Calculated properties

When BaAg2Zn4 (space group I4/mmm) is calculated with r²SCAN, the interband ε$_{2}$ at 0.5 eV is 83, the interband ε$_{2}$ at 0.75 eV is 46, the interband ε$_{2}$ at 1 eV is 25, the interband ε$_{2}$ at 1.25 eV is 25, the interband ε$_{2}$ at 1.5 eV is 27 and the interband ε$_{2}$ at 2 eV is 24.